Computed values

a-InZnO (In:Zn = 2:1), In atom (bonded to 5 O; to 4 O without the defect; 3.17 Å from the defect) at an O vacancy (charge +2; the missing O was bonded to 2 In and 1 Zn; nearest metals In at 2.1 Å, Zn at 2.4 Å, In at 3.0 Å, Zn at 3.0 Å and In at 3.2 Å) by LAK on r2SCAN geometries (remark: such values missed their lab check, which had only other elements; a learned potential made the glass; includes a lasting rearrangement of the glass) => quadrupole coupling C_Q of ¹¹⁵In -279 MHz
argutite (GeO2), cobalt on the germanium site, spin state with total moment 2 μB for defect charge -1 and 3 μB for defect charge -2, metastable form of the defect at charge -1 by DD-r2SCAN (remark: a lower electronic state was found) => transition level above valence band (-1/-2) 3.01 eV, transition level below conduction band (-1/-2) 1.99 eV
a-InZnO (In:Zn = 1:3), O atom (bonded to 1 In and 3 Zn; 3.33 Å from the defect) at interstitial H (charge -1; as a hydroxyl; nearest metals In at 2.6 Å, Zn at 2.7 Å, In at 2.7 Å, Zn at 2.9 Å and Zn at 2.9 Å) by r2SCAN (remark: not checked against measurements; a learned potential made the glass; it may ionize in a larger cell; metals trap two of the electrons, and in HSE06 such forms are almost never as stable as charge +1; includes a lasting rearrangement of the glass; without the cell's charged background, about 0.2 eV higher per unit of positive charge; with the core hole its sign may differ) => initial-state O 1s binding-energy shift (relative to its element's mean in the defect-free film) 0.22 eV, initial-state O 1s binding-energy shift (relative to the same atom without the defect) -0.06 eV
vacancy-compensated Y-doped Pca2₁ ZrO2, Y on 12.5% of cation sites and vacancies on 3.12% of O sites, single-domain (001) epitaxial film at 0% in-plane biaxial strain, single Zr28Y4O62 SQS, 1 ∥ long axis, 3 ∥ polarization defined relative to the fluorite phase by LDA (remark: not checked against measurements; a more distorted form of the stress-free polar phase is lower) => elastic constant C44 68 GPa, elastic constant C55 67 GPa, elastic constant C66 100 GPa
sapphire (Al2O3), technetium on the aluminum site, charge +1, spin 3/2, about C3 symmetry, nucleus: Tc with 6 O at 1.96 to 2.00 Å, part of the defect and with the most spin by HSE06 => net spin on the atom (in its Voronoi cell) 2.383 electrons, net s spin on the atom (in its PAW sphere) 0.010 electrons, net p spin on the atom (in its PAW sphere) 0.011 electrons, net d spin on the atom (in its PAW sphere) 2.284 electrons, net f spin on the atom (in its PAW sphere) 0.002 electrons
Ti2N (space group #136), iridium on the titanium site by r2SCAN (remark: not checked against measurements) => solution energy (against bulk Ir and bulk Ti) 2.34 eV
a single W adatom on monolayer h-BN under 1.5% of biaxial tension by rev-vdW-DF2 (remark: the same calculation in r2SCAN+rVV10 missed its lab check on metal adatoms; functionals disagree on its spin) => adsorption energy from the free atom (negative if bound) -0.443 eV
one Nb atom on free-standing monolayer InSe with one Se vacancy in the upper face, where it lands from below by r2SCAN+rVV10 (remark: this method missed its lab check) => height above the sheet's mid-plane -4.03 Å
wurtzite CdSe (P63mc) with I on 6.25% of the Se sites (1.1×10²¹ cm⁻³), periodic array of neutral dopants, at the undoped r2SCAN+rVV10 lattice, no spin-orbit coupling by r2SCAN (remark: not checked against measurements) => Fermi level above the conduction band edge 1.471 eV
B1 PbS, iridium on the lead site by DD-RSH-CAM + a hydrogenic model with r2SCAN's band mass (remark: spin-orbit coupling matters here, and is left out; less sure for a partly filled d or f shell; this method missed its lab check) => transition level above valence band (+1/0) 0.59 eV, transition level below conduction band (+1/0) 0.00 eV
Al,W-codoped polar orthorhombic HfO2 (Pca2₁) with 6.25% Al and 3.12% W on the cation sites, σ = 0, single SQS configuration, Hf29Al2WO64 by LDA => mean static permittivity (at fixed strain) 22.0, static permittivity along the long axis a (at fixed strain) 18.9, static permittivity along b (at fixed strain) 24.3, static permittivity along the polar axis c (at fixed strain) 22.9
hydroxylated m-HfO2(-111) with 2.3 terminal and 2.3 bridging OH groups per nm², band of the Al-C stretch of CH3 bonded to Al and Hf (mixed with the Al-O stretch of OH bonded to Al and Hf; one mode per cell) at the reacting site after the step O-H* + AlMe3 → O-AlMe2* + CH4, slab model with a cell area of 1.3 nm² by rev-vdW-DF2 (remark: such values missed their lab check in r2SCAN+rVV10; the product may have lower forms) => harmonic wavenumber 515 cm-1
one Ta adatom on strained Al(111) (ε_xx = ε_yy = +3%) by r2SCAN+rVV10 => distance to the nearest Al atom (at its lowest site) 2.49 Å, height above the clean surface's outermost atom (at its lowest site) 1.31 Å, magnitude of its Hirshfeld spin moment (at its lowest site) 0.00 μB
slab model of the orthorhombic Pca21 Hf0.5Zr0.5O2 (001) surface (free-standing, 6 cation layers), c-axis polarization, Hf and Zr occupying alternate planes, 1×2 lateral cell, adsorbed OH⁻ on the positive face and H⁺ on the negative face, each at a coverage of 2 per 53 Å² by r2SCAN on r2SCAN+rVV10 geometries (remark: not checked against measurements; rough, as the bare film leaves this phase) => energy change from the bare film (per pair of charges put on the faces, taking up H2O, negative if favorable) -0.941 eV
GaF3(01-12) with one added GaF3 unit, reaction GaBr* + 2 F* → GaF2Br(g) at the added Ga atom (originally bonded to 6 F), 2.01 nm² cell by HSE06-D3(BJ)//r2SCAN+rVV10 (remark: not checked against measurements) => desorption energy of the etch product 2.42 eV
H-decorated B_Si near the (001) Si–HfO2 interface, distance from interface 1 3.1 Å, within Si, upper (001) face adjoining HfO2 by TASK (remark: one site in one model; one charge is only metastable; the passivant doesn't stay bonded at the defect; its depth differs with its charge; the same calculation in HSE06 missed its lab check) => transition level above valence band of Si (0/-1) 1.34 eV, transition level above valence band of Si (0/-2) 1.42 eV
(001) face of silicon (2×1 structure, rest of the surface covered with H), band of the antisymmetric deformation of GeH3 bonded to Ge (mixed with the antisymmetric deformation of GeH3 bonded to Si; 2 modes per cell) at the reacting site after the step Ge2H6(g) → GeH3* + GeH3* (at the two atoms of one dimer (bare Si and bare Ge)), slab model with a cell area of 2.4 nm² by r2SCAN+rVV10 (remark: not checked against measurements; the product may have lower forms) => infrared intensity (per cell, field normal to the surface) 1.6 km/mol
MgO (space group #225), palladium on the magnesium site, defect charge +2, concentration 1e20 cm⁻³, carrier-phonon scattering not included by PBEsol (partly with r2SCAN force constants) + T-matrix and Boltzmann transport (remark: the same calculation in r2SCAN missed its lab check on dopants that give free carriers; the defect's scattering is probably a little low) => lattice thermal conductivity at 200 K 56.1 W/(m K), lattice thermal conductivity at 400 K 30.7 W/(m K), lattice thermal conductivity at 600 K 20.5 W/(m K)
Au (space group #225), freestanding 0.71 nm (111) film, thickness: 3 atomic layers, top-side adsorbate: ordered O at 6.8 atoms/nm², temperature: 300 K, transport direction: [1-21] by PBEsol + non-self-consistent spin-orbit coupling on rescaled r2SCAN geometries (remark: not checked against measurements; partly reconstructed from the ideal cut) => ballistic conductance per width (Fermi level shifted by -0.2 eV) 4.90 G₀/nm, ballistic conductance per width (Fermi level shifted by -0.1 eV) 4.96 G₀/nm, ballistic conductance per width (Fermi level shifted by +0.1 eV) 5.18 G₀/nm, ballistic conductance per width (Fermi level shifted by +0.2 eV) 5.32 G₀/nm
the reaction Rh(CH2CHCH2)(CO)2* → Rh(CO)2* + CH2CHCH2* on Rh(211) precovered with 7.5 NH per nm², 1.07 nm² cell by r2SCAN+rVV10//rev-vdW-DF2 (remark: the same calculation in rev-vdW-DF2 missed its lab check on clean surfaces' barriers; the layer rearranges into a higher form than its reference, and a lower one may exist; the slab's lower magnetic state isn't used) => activation barrier from the adsorbed reactant 0.48 eV, energy of the transition state relative to the gas-phase reactant -2.24 eV
cubic Y2O3 (space group Ia-3), Al on Y's site next to Zr on Y's site, in its lowest form at each charge by DD-r2SCAN (remark: not checked against measurements) => relaxation volume (charge +2, Fermi level at the valence band top) -18.2 Å³, relaxation volume (charge +2, Fermi level at the conduction band bottom) -8.9 Å³
Zn/Hf co-doped rocksalt Al0.67Sc0.33N with 8.33% Zn and 8.33% Hf on the cation sites, σ = 0, single SQS configuration, Al24Sc16Hf4Zn4N48 by r2SCAN (remark: not checked against measurements) => lattice constant a 4.292 Å
MoCl4 + Al(C2H5)3 → Mo(C2H5)Cl3 + Al(C2H5)2Cl TS (ligand exchange, gas phase), triplet pathway, step 2 of 2 by ωB97X-V => magnitude of the imaginary frequency 47 cm-1, Mo-Al distance (additional bond between the two reactants) 2.87 Å, Mo-Al Mayer bond order (additional bond between the two reactants) 0.14, total Hirshfeld charge on the first reactant's atoms -0.12 e, net spin population on the first reactant's atoms 1.96
a-GaZnO (Ga:Zn = 1:2), O atom (neighbours Ga at 1.82 Å (which has 4 O), Ga at 1.89 Å (4 O), Ga at 1.91 Å (4 O); 2.5 Å from the defect) at an O vacancy (charge +2; the missing O was bonded to 2 Ga and 2 Zn; nearest metals Zn at 2.1 Å, Ga at 2.2 Å, Ga at 2.5 Å, Zn at 2.6 Å and Zn at 3.1 Å), convolved with a 1 eV broadening function, energies calibrated on the observed peak of ZnO by r2SCAN with half a core hole (remark: such values missed their lab check; a learned potential made the glass; includes a lasting rearrangement of the glass) => onset of the O K-edge absorption (where the cross-section reaches 0.25 Mb) 532.82 eV, centroid of the O K-edge absorption (over 528 to 548 eV) 539.44 eV, peak energy of the O K-edge absorption (1st of 2 peaks) 535.6 eV, peak energy of the O K-edge absorption (2nd of 2 peaks) 544.4 eV
Ge-Si bond breaking by HF2⁻(aq) in SiGe modeled as a Ge(SiH3)(OH)F-SiH3 cluster, extra explicit waters: 3, etchant: 1 M, mechanism: associative by ωB97M-V/SMD//B3LYP-D4 (remark: this method missed its lab check) => electronic energy of the reactant complex relative to the separated reactants -43.8 kJ/mol, electronic energy of the first intermediate relative to the separated reactants (adduct) -53.8 kJ/mol, electronic energy of the second transition state relative to the separated reactants (Ge-Si breaks) 77.4 kJ/mol, electronic energy of the second intermediate relative to the separated reactants (with the bond broken and a new group on the center) 75.1 kJ/mol, electronic energy of the third transition state relative to the separated reactants (2 H transfers) 100.6 kJ/mol, electronic energy of the product complex relative to the separated reactants -94.9 kJ/mol
CdMg3Te4 (space group #215), interstitial hydrogen atom, ordered phase of the alloy by DD-RSH-CAM (remark: a lower state may be missing; this method missed its lab check) => highest stable charge 1 e, lowest stable charge -1 e
wurtzite AlN (space group #186), platinum on the aluminum site, charge +2, spin 1/2, about Cs symmetry, nucleus: Pt with 4 N at 1.97 to 2.03 Å, part of the defect and with the most spin by HSE06 (remark: transition-metal guests' couplings missed their lab check; much of the isotropic part may be the PAW potential's error; the orbital term is left out, and may be large) => principal ¹⁹⁵Pt hyperfine value (smallest in size) -274 MHz, principal ¹⁹⁵Pt hyperfine value (middle in size) -881 MHz, principal ¹⁹⁵Pt hyperfine value (largest in size) -1394 MHz, core-polarization part of the isotropic ¹⁹⁵Pt hyperfine coupling -687 MHz
•Si≡Si3 defect near the Al2O3/Si(001) interface, 0.5 Å into the Si from interface 2, the lower (001) face of Si against Al2O3, total charge 0, reaction: Si-H + H2O → Si-OH + H2 by HSE06 (remark: one path at one site in one model; not checked against measurements) => energy of the transition state relative to the neutral passivated site alone and H2O in the gas 1.70 eV, energy of the final state relative to the neutral passivated site alone and H2O in the gas -0.44 eV
SiH4 on TaSi2(10-12) with Si termination and an Cl precoverage of 9.2 per nm², periodic surface cell of 1.53 square nanometres by optB88-vdW//rev-vdW-DF2 (remark: the same calculation in rev-vdW-DF2 missed its lab check on clean surfaces; the surface itself rearranges; an adsorbed state may be short-lived; the layer has a lower arrangement that the search missed; may include a further rebuilding of the surface; the layer is metastable; the clean surface was searched harder than the layer; it binds differently on the clean surface) => change in adsorption energy from the clean surface (positive if weaker) 0.37 eV
a-InGaZnO (In:Ga:Zn = 1:4:1), O atom (bonded to 3 Ga; 2.70 Å from the defect) at an O vacancy (charge +2; the missing O was bonded to 3 Ga; nearest metals Ga at 1.6 Å, Ga at 2.3 Å, Ga at 3.0 Å, Ga at 3.2 Å and Ga at 3.3 Å) by r2SCAN (remark: such values missed their lab check; a learned potential made the glass; includes a lasting rearrangement of the glass) => quadrupole coupling C_Q of ¹⁷O 5.51 MHz, field-gradient asymmetry η 0.10
AlOs (space group #221), freestanding 0.75 nm (100) film, atomic layers: 5, termination: Al on both faces by r2SCAN => density of states at the Fermi level 0.247 states/(eV atom)
reaction H2* → 2 H* on Al-terminated RuAl(100) precovered with 3.7 N(CH3)2 per nm², periodic surface cell of 1.07 square nanometres by harmonic transition-state theory on r2SCAN+rVV10//rev-vdW-DF2 (remark: the same calculation in rev-vdW-DF2 missed its lab check on clean surfaces' barriers; the layer rearranges into a lower form than its reference; the layer has a lower arrangement that the search missed; counts from the reactant's rearranged layer) => log10 of the forward rate constant in s⁻¹ (200 °C) 0.9, log10 of the forward rate constant in s⁻¹ (300 °C) 2.4, log10 of the forward rate constant in s⁻¹ (400 °C) 3.4